Calculated properties

- cubic trimolybdenum silicide (Mo3Si) (Pm-3n), W_Si center: RPBE (remark: not checked against measurements) formation energy relative to the most stable W site in the extreme Mo-rich limit, where a native defect has zero formation energy 0.00 eV, formation energy relative to the most stable W site in the extreme Si-rich limit, where a native defect has zero formation energy 3.10 eV, formation energy relative to the most stable W site, at the midpoint of the chemical potential range 1.36 eV
- cubic scandium trialuminide (Al3Sc) (Pm-3m), W_Sc center: r²SCAN (remark: not checked against measurements) formation energy relative to the most stable W site in the extreme Al-rich limit, where a native defect has zero formation energy 0.00 eV, formation energy relative to the most stable W site in the extreme Sc-rich limit, where a native defect has zero formation energy 1.90 eV, formation energy relative to the most stable W site, at the midpoint of the chemical potential range 0.17 eV
- orthorhombic platinum monosilicide (PtSi) (Pnma), W_Pt center: PBEsol (remark: not checked against measurements; the crystal distorts easily, so it may depend on the cell) formation energy relative to the most stable W site in the extreme Pt-rich limit, where a native defect has zero formation energy 0.00 eV, formation energy relative to the most stable W site in the extreme Si-rich limit, where a native defect has zero formation energy 0.00 eV, formation energy relative to the most stable W site, at the midpoint of the chemical potential range 0.00 eV
- trigonal Ni2Al3 (P-3m1), W_Al center, Al site, Wyckoff position 2d: r²SCAN (remark: not checked against measurements) formation energy relative to the most stable W site in the extreme Ni-rich limit, where a native defect has zero formation energy 0.76 eV, formation energy relative to the most stable W site in the extreme Al-rich limit, where a native defect has zero formation energy 1.42 eV, formation energy relative to the most stable W site, at the midpoint of the chemical potential range 1.09 eV
- CoSi2 (Fm-3m), off-center W on Co's site: RPBE (remark: not checked against measurements) formation energy relative to the most stable W site in the extreme Co-rich limit, where a native defect has zero formation energy 1.71 eV, formation energy relative to the most stable W site in the extreme Si-rich limit, where a native defect has zero formation energy 0.66 eV, formation energy relative to the most stable W site, at the midpoint of the chemical potential range 1.11 eV
- ZrSi2 (Cmcm), W on Si's site, the 4c Si site whose nearest neighbor is Si at 2.60 Å: r²SCAN (remark: not checked against measurements) formation energy relative to the most stable W site in the extreme Zr-rich limit, where a native defect has zero formation energy 0.72 eV, formation energy relative to the most stable W site in the extreme Si-rich limit, where a native defect has zero formation energy 4.53 eV, formation energy relative to the most stable W site, at the midpoint of the chemical potential range 2.18 eV
- monoclinic CuAl (C2/m), W_Cu center, 2a sublattice of Cu, cell setting with β = 125°: PBEsol (remark: not checked against measurements) formation energy relative to the most stable W site in the extreme Cu-rich limit, where a native defect has zero formation energy 0.72 eV, formation energy relative to the most stable W site in the extreme Al-rich limit, where a native defect has zero formation energy 0.72 eV, formation energy relative to the most stable W site, at the midpoint of the chemical potential range 0.72 eV
- orthorhombic titanium monosilicide (TiSi) (Pnma), W_Ti center: RPBE (remark: not checked against measurements) formation energy relative to the most stable W site in the extreme Ti-rich limit, where a native defect has zero formation energy 0.99 eV, formation energy relative to the most stable W site in the extreme Si-rich limit, where a native defect has zero formation energy 0.00 eV, formation energy relative to the most stable W site, at the midpoint of the chemical potential range 0.00 eV
- hexagonal niobium disilicide (NbSi2) (P6_222), W_Nb center: r²SCAN (remark: not checked against measurements) formation energy relative to the most stable W site in the extreme Nb-rich limit, where a native defect has zero formation energy 0.18 eV, formation energy relative to the most stable W site in the extreme Si-rich limit, where a native defect has zero formation energy 0.00 eV, formation energy relative to the most stable W site, at the midpoint of the chemical potential range 0.00 eV
- TiSi2 (Cmcm), W on Si's site, the 4c Si site whose nearest neighbor is Si at 2.51 Å: PBEsol (remark: not checked against measurements) formation energy relative to the most stable W site in the extreme Ti-rich limit, where a native defect has zero formation energy 0.36 eV, formation energy relative to the most stable W site in the extreme Si-rich limit, where a native defect has zero formation energy 3.90 eV, formation energy relative to the most stable W site, at the midpoint of the chemical potential range 2.00 eV
- tetragonal Ru2Al3 (I4/mmm), W_Ru center: RPBE (remark: not checked against measurements) formation energy relative to the most stable W site in the extreme Ru-rich limit, where a native defect has zero formation energy 3.57 eV, formation energy relative to the most stable W site in the extreme Al-rich limit, where a native defect has zero formation energy 0.10 eV, formation energy relative to the most stable W site, at the midpoint of the chemical potential range 1.83 eV
- cubic nickel disilicide (NiSi2) (Fm-3m), W_i center: r²SCAN (remark: not checked against measurements; the real crystal may never be dilute in its defects) formation energy relative to the most stable W site in the extreme Ni-rich limit, where a native defect has zero formation energy 0.02 eV, formation energy relative to the most stable W site in the extreme Si-rich limit, where a native defect has zero formation energy 1.52 eV, formation energy relative to the most stable W site, at the midpoint of the chemical potential range 0.77 eV
- cubic Mo3Al (Pm-3n), W_Al center: PBEsol (remark: not checked against measurements) formation energy relative to the most stable W site in the extreme Mo-rich limit, where a native defect has zero formation energy 0.00 eV, formation energy relative to the most stable W site in the extreme Al-rich limit, where a native defect has zero formation energy 2.40 eV, formation energy relative to the most stable W site, at the midpoint of the chemical potential range 1.04 eV